At the PET-OMAD-S (machine-learned potential) level, monoclinic Pb$_{4}$SSeSn$_{2}$Te$_{4}$ in C2, No. 5 (remark: doubtful: the cell and its end members may not have kept one structure) shows an enthalpy of mixing ΔH$_{mix}$ from the Imm2 end members Pb$_2$SnSeTe$_2$ and Pb$_2$SnSTe$_2$ of -0.134 meV/atom.